Simulation summary

formula	system	theory	remark	result
amorphous Al<sub>2</sub>O<sub>3</sub> with 7.2 OH groups/nm²	Hf atom (bonded to 10 C and 2 Cl, and to O of the surface) of intact adsorbed HfCp2Cl2, areal coverage of 0.90 per square nanometer	r2SCAN+rVV10	one small patch, and a learned potential made the glass; the surface is metastable, as it has a lower form	shortest Hf–C bond 2.49 Å; maximum Hf–C bond length 2.54 Å; shortest Hf–Cl bond 2.59 Å; maximum Hf–Cl bond length 2.68 Å; Hf(adsorbate)-O(surface) bond distance 2.14 Å; height h above the top non-H atom of the adsorbate-free slab 1.3 Å
hydroxylated monoclinic HfO<sub>2</sub>(-111) surface (2.3 terminal OH/nm², 2.3 bridging OH/nm²)	Hf atom (in C10H10ClHf; bonded to 10 C and Cl, and to O of the surface) of the adsorbed product of the step O-H* + HfCp2Cl2 → O-Hf(C5H5)2Cl* + HCl, areal coverage of 0.76 per square nanometer	r2SCAN+rVV10	the product may have lower forms	shortest Hf–C bond 2.49 Å; maximum Hf–C bond length 2.55 Å; d_Hf-Cl 2.50 Å; Hf(adsorbate)-O(surface) bond distance 1.92 Å; height h above the top non-H atom of the adsorbate-free slab 1.8 Å
α-cristobalite SiO<sub>2</sub>(101) with 4.9 Q³ silanols/nm²	Hf atom (in C13H17Hf; bonded to 11 C, and to O of the surface) of the adsorbed product of the step O-H* + Hf(MeCp)2Me(OMe) → O-Hf(MeCp)2Me* + MeOH, areal coverage of 0.61 per square nanometer	r2SCAN+rVV10	the product may have lower forms	shortest Hf–C bond 2.26 Å; maximum Hf–C bond length 2.54 Å; Hf(adsorbate)-O(surface) bond distance 2.00 Å; height h above the top non-H atom of the adsorbate-free slab 2.1 Å